the dissociative attachment process e + ScBr2(NH2) → Br⁻ + ScBr(NH2) in the gas phase was studied in CCSD(T)//ωB97X-D3(BJ) (remark: not checked against measurements), where its thermodynamic threshold energy at 0 K equals 1.50 eV.
Within r2SCAN-D4//ωB97X-D3(BJ), the dissociative attachment process e + C2H5I → H⁻ + CH3CHI in the gas phase (parent molecule: iodoethane) (remark: not checked against measurements) is found to have a thermodynamic threshold energy at 0 K of 3.25 eV.
the gas-phase dissociative electron attachment e⁻ + Si(NMe2)(OMe)2 → Si(NMe2)(OMe) + OCH3⁻ was studied in ωB97M-V//ωB97X-D3(BJ) (remark: not checked against measurements), where its thermodynamic threshold energy at 0 K equals 1.11 eV.
Within CCSD(T)//ωB97X-D3(BJ), the gas-phase DEA reaction CoOI2 + e⁻ → CoOI⁻ + I (remark: not checked against measurements; a ground state's spin is unsure) is found to have a thermodynamic threshold energy at 0 K of -2.32 eV.
the gas-phase dissociative ionization e⁻ + CuF(NH2) → CuF⁺ + NH2 + 2 e⁻ was studied in PBE0-D3(BJ)//ωB97X-D3(BJ) (remark: not checked against measurements), where its thermodynamic threshold energy at 0 K equals 13.00 eV.
Within ωB97M-V//ωB97X-D3(BJ), the gas-phase DEA reaction SO2(OH) + e⁻ → SO(OH)⁻ + O (remark: not checked against measurements) is found to have a thermodynamic threshold energy at 0 K of 2.70 eV.
Within ωB97M-V//ωB97X-D3(BJ), the gas-phase ion-pair formation e⁻ + BCl2(NH2) → BCl(NH2)⁺ + Cl⁻ + e⁻ (remark: not checked against measurements) is found to have a thermodynamic threshold energy at 0 K of 8.36 eV.
Within CCSD(T)//ωB97X-D3(BJ), the gas-phase EI fragmentation pathway SiH(NCO) + e⁻ → [SiH]⁺ + NCO + 2e⁻ (remark: not checked against measurements) is found to have a thermodynamic threshold energy at 0 K of 12.61 eV.
Within PBE0-D3(BJ)//ωB97X-D3(BJ), the gas-phase dissociative electron attachment e⁻ + BCl2(acac) → BCl(acac) + Cl⁻ (acac: acetylacetonato) (remark: not checked against measurements) is found to have a thermodynamic threshold energy at 0 K of -0.25 eV.
the gas-phase dissociative electron attachment e⁻ + AuMe3(PMe3) → AuMe2(PMe3) + CH3⁻ was studied in B2GP-PLYP-D3(BJ)//ωB97X-D3(BJ) (remark: not checked against measurements), where its thermodynamic threshold energy at 0 K equals 2.49 eV.
the dissociative attachment process e + HfF(OH)2 → F⁻ + Hf(OH)2 in the gas phase was studied in r2SCAN-D4//ωB97X-D3(BJ) (remark: not checked against measurements), where its thermodynamic threshold energy at 0 K equals 3.90 eV.
the gas-phase DEA reaction WHF + e⁻ → WH⁻ + F was studied in B2GP-PLYP-D3(BJ)//ωB97X-D3(BJ) (remark: not checked against measurements; spin-contaminated), where its thermodynamic threshold energy at 0 K equals 4.85 eV.
Within PBE0-D3(BJ)//ωB97X-D3(BJ), the gas-phase ion-pair formation e⁻ + CoCl(NH2) → CoCl⁺ + NH2⁻ + e⁻ (remark: not checked against measurements) is found to have a thermodynamic threshold energy at 0 K of 11.43 eV.
the gas-phase dissociative electron attachment e⁻ + SnClBr3 → SnBr3 + Cl⁻ was studied in CCSD(T)//ωB97X-D3(BJ) (remark: not checked against measurements), where its thermodynamic threshold energy at 0 K equals -0.02 eV.
dissociative electron attachment to gas-phase MoI yielding I⁻ and Mo was studied in CCSD(T)//ωB97X-D3(BJ) (remark: not checked against measurements), where its thermodynamic threshold energy at 0 K equals -0.41 eV.
the gas-phase dissociative electron attachment e⁻ + ZnH(NMe2) → ZnH⁻ + NMe2 was studied in r2SCAN-D4//ωB97X-D3(BJ) (remark: not checked against measurements), where its thermodynamic threshold energy at 0 K equals 2.01 eV.